{"formula": "isolated Cr adatom on Cl-terminated Si(100)-(2×1) (one Cl per dimer atom)", "xc": "transition-state theory on HSE06//r²SCAN+rVV10 with r²SCAN+rVV10's prefactor", "remark": "the same calculation in r2SCAN+rVV10 missed its lab check on barriers; the adatom is metastable, as it's lower once it enters or rearranges the surface; may depend on the cell and k-mesh", "single-path hopping rate in the most favorable direction at 25 °C [s⁻¹]": 5.9e+07, "single-path hopping rate in the most favorable direction at 100 °C [s⁻¹]": 4e+08, "single-path hopping rate in the most favorable direction at 250 °C [s⁻¹]": 3.6e+09, "single-path hopping rate in the most favorable direction at 400 °C [s⁻¹]": 1.2e+10}
{"formula": "polar Pca2_1 ZrO2(001) slab between the (110) faces of two molybdenum electrodes shorted together", "case": "8 cation planes thick, bcc Mo strained to fit the film, abrupt single-domain model, polarization counted from cubic fluorite, with 1/2 O added and 1/2 H added for each outermost cation at its top interface, at the top electrode", "xc": "LDA on r²SCAN+rVV10 geometries", "remark": "the same calculation in r2SCAN+rVV10 missed its lab check; includes any change in the interface's bonding", "Φ_n(P away from electrode) − Φ_n(P toward electrode) [eV]": -0.10}
{"formula": "PF3/Ni2Al3(10-11) adlayer system with Al termination", "case": "surface cell area 1.21 nm²", "xc": "rev-vdW-DF2", "Φ(θ = 4.1 nm⁻²) [eV]": 5.54, "mean atoms-in-molecules (Bader) net charge per adsorbate at 4.1 per square nanometre [e]": -1.79}
{"formula": "rhodium aluminide", "sg": "#221", "case": "Mg diffusion by exchange with a vacancy, substituting for Al, as a complex with a vacant Al site", "xc": "DFT (r2SCAN)", "remark": "not checked against measurements; activation energies built on it missed their lab check", "barrier to long-range 3D migration [eV]": 2.20, "highest saddle-point energy for solute jumps, relative to the most stable solute–vacancy pair [eV]": 2.18}
{"formula": "amorphous In-Zn oxide (In:Zn = 2:1)", "case": "Zn atom (bonded to 5 O at 1.99 to 2.24 Å), defect-free, quenched sample 7", "xc": "DFT (r2SCAN)", "remark": "such values missed their lab check; a learned potential made the glass", "⁶⁷Zn quadrupole coupling constant (C_Q) [MHz]": 11.5, "electric field gradient asymmetry parameter": 0.79}
{"formula": "single S-for-Zr substitution 4.6 Å under the terminating Si plane of ZrSi2(021)", "case": "axes c < a < b, S relaxes off the site", "xc": "BEEF-vdW on rescaled rev-vdW-DF2 geometries", "remark": "the same calculation in rev-vdW-DF2 missed its lab check on pure metals", "substitution energy of S for Zr (S referenced to gas-phase H2S minus H2, Zr to solid Zr) [eV]": 4.18}
{"formula": "amorphous Ga-Zn-O with Ga:Zn = 1:1", "case": "Zn atom (bonded to 4 O; 2.93 Å from the defect) at interstitial H (charge +1; as a hydroxyl; nearest metals Ga at 2.4 Å, Zn at 2.4 Å, Ga at 2.7 Å, Ga at 2.7 Å and Zn at 2.9 Å)", "xc": "DFT (r2SCAN)", "remark": "not checked against measurements; a learned potential made the glass; includes a lasting rearrangement of the glass; without the cell's charged background, about 0.2 eV higher per unit of positive charge; with the core hole its sign may differ", "initial-state contribution to the Zn 1s binding energy shift from the average over Zn atoms in the defect-free film [eV]": -0.21, "initial-state zinc 1s core-electron binding energy minus that of the same atom without the defect [eV]": 0.09}
{"formula": "deposition of NiSi2(s) from Ni(PF3)4(g) and 2 SiH2Cl2(g), releasing 4 PF3(g) and 4 HCl(g)", "xc": "RPBE//rev-vdW-DF2", "remark": "this method missed its lab check, putting depositions too far uphill", "Gibbs free energy of reaction at 200 °C and 1 bar partial pressure of each gas [eV]": -0.38}
{"formula": "fluorite cerium dioxide", "case": "O vacancy (V_O), μ_tot(q = +1) = 1 μB, μ_tot(q = 0) = 2 μB", "xc": "DFT (r2SCAN)", "remark": "a real capture probably passes through an excited state; such barriers missed their lab check, and real ones can be far lower", "classical thermal barrier for electron capture from the 1D configuration-coordinate model, starting charge state +1 [eV]": 0.04, "Marcus barrier for conduction-band electron capture by the +1 charge state [eV]": 0.04}
{"formula": "initially bare Nb(110), after adsorbing 19.6 O per nm²", "case": "removal of one surface atom as NbO2(g), 0.92 nm² cell", "xc": "r²SCAN+rVV10", "remark": "not checked against measurements; a rebuilt layer, which a real surface needn't reach; an upper bound", "removal energy at the easiest site found, with any ligands taken from the surface [eV]": 10.19}
{"formula": "an uncharged 180° domain wall in an NbOI2-type monolayer of TiOI2", "case": "started between two chains, two walls per 4 cells", "xc": "DFT (LDA)", "remark": "not checked against measurements; the gap closes, so it's sensitive to the k-mesh; the wall may be at a saddle, and functionals differ widely", "wall line energy γ_DW (negative values indicate a preference for stripes) [meV/Å]": 0.11}
{"formula": "monoclinic zirconium dioxide", "case": "N-Ta pair (N_O–Ta_Zr), ground-state configuration in each charge state", "xc": "DD-r²SCAN", "remark": "not checked against measurements", "trace of the relaxation volume tensor for q = -1, E_F at the VBM [Å³]": 1.6, "trace of the relaxation volume tensor for q = -1, E_F at the CBM [Å³]": 1.3}
{"formula": "six-coordinate site of α-AlF3(01-12)", "case": "ligand transfer F* + Al(C2H5)3 → C2H5* + AlF(C2H5)2, which hands C2H5 to a top Al atom (originally bonded to 6 F), 1.92 nm² surface cell", "xc": "ωB97M-V//r²SCAN+rVV10", "remark": "not checked against measurements", "ΔE_min of the bound states found relative to the separated reactants [eV]": -2.22}
{"formula": "amorphous In-Ga-Zn-O (In:Ga:Zn = 3:1:1)", "case": "defectless", "xc": "DFT (r2SCAN)", "remark": "such values missed their lab check; a learned potential made the glass", "mean size of the quadrupole coupling C_Q of ⁶⁷Zn, highest of 8 quenched samples [MHz]": 25.2, "1σ of the mean absolute ⁶⁷Zn C_Q over 8 quenched samples [MHz]": 2.1, "mean size of the quadrupole coupling C_Q of ⁷¹Ga, mean over 8 quenched samples [MHz]": 16.9, "average magnitude of the ⁷¹Ga quadrupole coupling constant C_Q, minimum of 8 quenched samples [MHz]": 15.4, "average magnitude of the ⁷¹Ga quadrupole coupling constant C_Q, maximum of 8 quenched samples [MHz]": 19.9, "1σ variation of the mean ⁷¹Ga C_Q magnitude across 8 quenched samples [MHz]": 1.5}
{"formula": "an N vacancy with added H near the interface of Al2O3 on Al0.25Ga0.75N(0001)", "case": "1.5 Å into the Al0.25Ga0.75N from interface 1, the Ga face, (0001), of Al0.25Ga0.75N against Al2O3", "xc": "DFT (r2SCAN)", "remark": "one site in one model; the defect moves or rebonds away from this site; includes a wider rearrangement of the stack; an unsure charge correction; the passivant doesn't stay bonded at the defect; its depth differs with its charge; not checked against measurements", "energy required to remove the H atom to a free neutral atom at fixed defect charge +3 [eV]": 0.46, "energy required to remove the H atom to a free neutral atom at fixed defect charge +2 [eV]": 2.03, "E_b vs. free H atom (E_F = E_V of Al0.25Ga0.75N, positive when bound) [eV]": 2.70, "binding energy relative to an isolated H atom with the Fermi level at midgap of Al0.25Ga0.75N (positive = bound) [eV]": 1.26}
{"formula": "Mo at the Ir(111)/α-quartz SiO2(0001) coincidence interface with O-terminated SiO2", "case": "most stable site, solute coverage 1 atom per 0.83 nm², 13:4 coincidence cell, 13.9° rotation, SiO2 strained -0.4% and -0.4%", "xc": "DFT (r2SCAN)", "remark": "an idealized interface, with no sites tried inside the SiO2; the partner has distorted", "distance between the molybdenum solute and its closest oxygen neighbor [Å]": 2.04, "distance between the molybdenum solute and its closest iridium neighbor [Å]": 2.64, "Bader charge of solute Mo [e]": 1.54, "atomic volume of the Mo solute (Voronoi) [Å³]": 13.2}